silicon on the hafnium site near the interface of a-HfO$_{2}$ on a-In$_{3}$GaZn$_{2}$O$_{8}$ (2.5 Å into the amorphous HfO2 from interface 1, at a site bonded to 8 O) was studied in DFT-HSE06 (remark: one site in one model; a metastable level; the glass itself may hold the carrier; involves a charge at which the stack's own anions bond to each other; not converged with the cell's size; this method missed its lab check), where its ε(+3/+2) − E$_{VBM}$, a-HfO$_{2}$ equals 0.60 eV and its E$_{c}$ − E(+3/+2), amorphous HfO$_{2}$ equals 4.95 eV.
cubic boron phosphide (F$\bar{4}$3m) (in tension along [100], other stresses relaxed) was studied in DFT-r2SCAN (remark: past the first instability in r2SCAN), where its minimum B–P distance at maximum stress among atoms that are neighbors in the unstrained crystal equals 2.21 Å and its longest B-P distance at maximum stress among pairs that are neighbours in the undeformed lattice equals 2.21 Å.
An S atom (in F3S, which has no bond to the surface; bonded to 3 F) of reacted SF6 (split into F3S (with no bond to the surface), F (on In), F (on As) and F (on Ga)) on clean In$_{0.5}$Ga$_{0.5}$As(110) surface (coverage 0.69 per nm²) was studied in PBEsol ΔSCF on r2SCAN+rVV10 geometries (remark: not checked against measurements; the alloy is an ordered stand-in; other products may be lower; less sure, as electrons probably drifted into a level that the hole pulls down; a charge-transfer final state, so the main line may lie higher), where its ΔE$_{B}$(S 2p3/2) relative to S bound to 6 F in SF$_{6}$(g) equals -5.56 eV.
Within HISS, a pair made of an In-site vacancy and Sn incorporated on the In sublattice ($\mathrm{V_{In}}$–$\mathrm{Sn_{In}}$) in cubic indium sesquioxide (on the In site with 6 O neighbours at a mean 2.18 Å and the In site with 6 O neighbours at a mean 2.19 Å, net spin 2 μB at charge +2 and 1 μB at charge +1) (remark: such values missed their lab check) is found to have an E$_{rel}$ (q = +2, from the q = +1 geometry) of 1.19 eV, a mean number of phonons emitted (Huang–Rhys factor) on relaxing in charge state +2 from the charge +1 geometry of 37, an effective mode energy in charge state +2, one-dimensional +2/+1 configuration coordinate of 29 meV, an E$_{rel}$ (q = +1, from the q = +2 geometry) of 1.26 eV, a mean number of phonons emitted (Huang–Rhys factor) on relaxing in charge state +1 from the charge +2 geometry of 36 and an effective mode energy in charge state +1, one-dimensional +2/+1 configuration coordinate of 32 meV.
Within DFT-HSE06, O_i in a-In-Ga-Zn-O (In:Ga:Zn = 1:2:1) (at a site where it rests at charge 0 as a peroxide ion, with O bonded to Ga at 1.93 Å, Zn at 1.99 Å, and O bonded to Ga at 1.84 Å) (remark: a learned potential made the glass; not checked against measurements, and a related check on crystals missed; a single hole may be bound too weakly; one site in one model) is found to have an effective Hubbard correlation energy U of the defect of -0.71 eV.
CH$_{3}$N(CH$_{3}$)CH$_{2}$CH$_{2}$NCH* dissociation to CH$_{3}$N(CH$_{3}$)CH$_{2}$CH$_{2}$N* + CH* on Ni$_{2}$Al$_{3}$(10$\bar{1}$1)-Al was studied in optB88-vdW//rev-vdW-DF2 (remark: the same calculation in rev-vdW-DF2 missed its lab check), where its barrier height from the adsorbed reactant to the transition state equals 1.25 eV.
Within RPBE//rev-vdW-DF2, the reaction CH$_{2}$NH* → CH$_{2}$N* + H* on Al-terminated D023-ZrAl$_{3}$(110) (remark: not checked against measurements) is found to have a ΔE$_{rxn}$ (species adsorbed separately) of -0.36 eV.
C on O's site next to Si on Hf's site in HfZrO4 (Pc) (polar orthorhombic phase, Hf and Zr in alternate (001) planes, charge -1, spin 1/2, on the O site with 2 Hf and 2 Zr at a mean 2.19 Å, about C1 symmetry, nucleus: O with 1 Si at 1.68 Å and 2 Zr at 2.07 to 2.27 Å, 2.64 Å from the atom with the most spin) was studied in DFT-HSE06 (remark: this charge is never the stable one), where its p-projected spin magnetization within the atom's PAW sphere equals 0.022 electrons.